compound; symmetry; case; theory; result
NiAs-type MoN; P63/mmc; -; DFT-r2SCAN; "density of states within about 0.2 eV of the Fermi energy 0.457 states/eV per atom; mean carrier speed at the Fermi energy 7.110 10⁵ m/s"
intermetallic PtNiCu2Al4; Pmmm, orthorhombic; +1% isotropic strain within the (001) plane; DFT-r2SCAN; "density of states within about 0.2 eV of the Fermi energy 0.228 states/eV per atom; total energy per atom referenced to zero strain 0.964 meV/atom; mean in-plane stress σ∥ (positive = tensile) 1.241 GPa"